Computed values

Within PBEsol, NiRhP (100) (space group P4/nmm, No. 129) (5.2 Å film) is found to have an ionisation energy of 5.0 eV.
Within HSE06, HgCd4MgS6 (space group Cm, No. 8) is found to have a cell parameter a of 15.27 Å, a cell parameter along the b axis of 4.152 Å and a c-axis length of 9.842 Å.